First-principles data

formula & system & method & remark & In 1s BE shift (initial state only) vs. mean In BE of the defect-free film [eV] & In 1s binding energy shift in the initial-state approximation, relative to the same atom without the defect [eV] \\
\hline
amorphous InGaZnO4 & In atom (bonded to 6 O; 2.98 Å from the defect) at an O vacancy holding two H (charge +2; as one H on metal and a hydroxyl; the missing O was bonded to 1 In, 1 Ga and 1 Zn; nearest metals Zn at 1.9 Å, Ga at 2.0 Å, In at 2.5 Å, Ga at 2.7 Å and Ga at 3.1 Å) & r2SCAN & not checked against measurements; a learned potential made the glass; without the cell's charged background, about 0.2 eV higher per unit of positive charge; with the core hole its sign may differ & -0.09 & 0.03 \\